Within r²SCAN, Mg3ZnSn2 (#72) is found to have a Zn 3d orbital occupancy per atom of 10, an occupied Zn 3d band center relative to the Fermi level of -7.77 eV, a Sn 5s orbital occupancy per atom of 1.8, an occupied Sn 5s band center relative to the Fermi level of -7.67 eV, a Sn 5p orbital occupancy per atom of 4.2 and an occupied Sn 5p band center relative to the Fermi level of -2.65 eV.
Co2Al2Si (#164) was studied in r²SCAN, where its Co 3d orbital occupancy per atom equals 8.1, its occupied Co 3d band center relative to the Fermi level equals -1.81 eV, its Al 3p orbital occupancy per atom equals 2.2, its occupied Al 3p band center relative to the Fermi level equals -3.84 eV, its Si 3p orbital occupancy per atom equals 2.8 and its occupied Si 3p band center relative to the Fermi level equals -4.44 eV.
Cs4Pr6C2I13 (#141) was studied in r2SCAN+rVV10, where its Cs 5p orbital occupancy per atom equals 6.0, its occupied Cs 5p band center relative to the Fermi level equals -11.32 eV, its Pr 5d orbital occupancy per atom equals 2.2, its C 2p orbital occupancy per atom equals 3.0, its I 5p orbital occupancy per atom equals 5.4 and its occupied I 5p band center relative to the Fermi level equals -4.77 eV.
TlAgZrF6 (P312) was studied in r²SCAN, where its Tl 6s orbital occupancy per atom equals 1.9, its band center ε_6s − E_VBM of occupied Tl states equals -2.23 eV, its Tl 6p orbital occupancy per atom equals 0.3, its band center ε_6p − E_VBM of occupied Tl states equals -3.99 eV, its Ag 4d orbital occupancy per atom equals 10 and its band center ε_4d − E_VBM of occupied Ag states equals -0.49 eV.
Within r2SCAN+rVV10, Na3Ac2UTe6 (#12) is found to have an Ac 6d orbital occupancy per atom of 1.9, an Ac 5f orbital occupancy per atom of 0.4, a band center ε_5f − E_VBM of occupied Ac states of -3.18 eV, a U 6d orbital occupancy per atom of 1.9, a U 5f orbital occupancy per atom of 3.2 and a band center ε_5f − E_VBM of occupied U states of -0.17 eV.
Within r2SCAN+rVV10, Sr2GeSbAs (#11) is found to have a Ge 4s orbital occupancy per atom of 1.6, an occupied Ge 4s band center relative to the Fermi level of -8.73 eV, a Ge 4p orbital occupancy per atom of 2.9, a Sb 5s orbital occupancy per atom of 1.7, an occupied Sb 5s band center relative to the Fermi level of -9.20 eV and a Sb 5p orbital occupancy per atom of 4.0.
Ta4Nb (#87) was studied in r²SCAN, where its Ta 5d orbital occupancy per atom equals 4.0, its occupied Ta 5d band center relative to the Fermi level equals -1.70 eV, its Nb 4d orbital occupancy per atom equals 4.4 and its occupied Nb 4d band center relative to the Fermi level equals -1.68 eV.
Cs2AgVBr6 (Fm-3m) was studied in r2SCAN+U+rVV10, where its Cs 5p orbital occupancy per atom equals 6.0, its band center ε_5p − E_VBM of occupied Cs states equals -6.72 eV, its Ag 4d orbital occupancy per atom equals 9.9, its band center ε_4d − E_VBM of occupied Ag states equals -2.14 eV, its V 3d orbital occupancy per atom equals 3.4 and its band center ε_3d − E_VBM of occupied V states equals -1.54 eV.